DFT results

DFT (PBEsol) run on Mn₂PtPd (Pmmm), +2.4% uniaxial strain along [100] finished: longest distance from Pt to its first shell of neighbours = 2.822 Å, mean transverse strain = -0.602 %
DFT-LDA run on AlTiGeN (P-6m2) finished: volume = 15.3 Å³ per atom
AM05 run on Au3PS3 (R3c) (remark: doubtful: it includes the strain energy of another functional's geometry) finished: formation energy = 0.00 eV per atom
SevenNet-l3i5 (machine-learned potential) run on Co2CuAl2 (I4/mmm) finished: elastic constant C44 = 79.44 GPa, Poisson's ratio (Hill average) = 0.356, longitudinal speed of sound in a polycrystal = 6.061 km/s, transverse speed of sound in a polycrystal = 2.864 km/s, elastic Debye temperature = 414.6 K
DFT (PBEsol) run on MgZn₂O₃ (Cmc2₁) (remark: doubtful: the differences between the cells may be largely numerical noise or rounding) finished: hole mass (harmonic mean over directions) = 0.751 m_e
DFT (PBEsol) run on cubic antiperovskite Ca₃NBi finished: lattice constant a = 4.853 Å, density = 4.987 g/cm³, mean distance to the nearest neighbour = 2.627 Å [experimental value: a = 4.888 Å (cubic Pm3m anti-perovskite, 305 K)]
SevenNet-l3i5 (machine-learned potential) run on RhPtCu₆ (P-6m2) finished: elastic constant C44 = 38.54 GPa
PET-OMAD-S (machine-learned potential) run on Ga5P2As2Sb (R3m), -1.5% biaxial strain in the (0001) plane finished: volume = 22.2 Å³ per atom
DFT (PBE) run on ZnSnSSe (P4/mmm) finished: formation energy = -0.36 eV per atom
DFT (r2SCAN) run on antiperovskite MgCNi₃ finished: density of states within about 0.2 eV of the Fermi level = 0.839 states/eV per atom
r²SCAN+rVV10 run on PdSe₂ (Pa-3), -0.8% biaxial strain in the (111) plane finished: density of states within about 0.4 eV of the Fermi level = 0.546 states/eV per atom
DFT (PBE) run on Mg4STe3 (P-4m2), +1.5% biaxial strain in the (001) plane, other dimensions held (remark: without LO-TO splitting) finished: highest zone-center phonon frequency = 295 cm⁻¹
DFT (PBEsol) run on Ta₂W₃ (C2/m) finished: volume = 16.3 Å³ per atom
MEAM (force field) run on Fe₂CoMn (R3m), -0.5% biaxial strain in the (0001) plane finished: energy relative to the unstrained cell = 0.562 meV/atom, mean in-plane stress, positive in tension = -1.544 GPa
DFT (r2SCAN) run on GeSi₂O₆ (C2), +1% biaxial strain in the (001) plane finished: lattice constant a = 8.737 Å, lattice constant b = 4.952 Å, lattice constant c = 5.475 Å, density = 3.152 g/cm³, mean distance to the nearest neighbour = 1.631 Å, shortest distance from Si to its first shell of neighbours = 1.615 Å
DFT (PBEsol) run on SbTiNbO6 (P-1), +1% biaxial strain in the (001) plane, other dimensions held (remark: doubtful: the result may have an error that comes from the set-up or the analysis) finished: mean electron effective mass = 1.34 electron masses